Calculated properties

Within r²SCAN molecular dynamics, the recoil ejection of Cu from the surface of initially bare Cu(111), then modified (added O: 6.1 per nm²) (kick along the outward normal to the Cu atom, which has 9 Cu-Cu and 1 Cu-O bonds to the surface and lies 1.13 Å below the highest atom, 0.66 nm² cell at 0 K, one trajectory after a recoil of 7.139 eV) is found to have a net upward shift of the copper atom 98.34 fs into the trajectory of 3.54 Å, a net upward shift of the copper atom 122.34 fs into the trajectory of 4.02 Å and a net upward shift of the copper atom 158.34 fs into the trajectory of 4.53 Å.